Computed values

Crystal & Symmetry & Case & Method & Remark & Configurational energy relative to the ordered Pmma structure containing 0% unlike pairs [meV atom⁻¹] \\
\hline
La$_2$Co$_2$NiPt & Pmma & Pmma site ordering, fraction of unlike pairs = 100% & GAM & doubtful: it includes the strain energy of another functional's geometry & -26.72 \\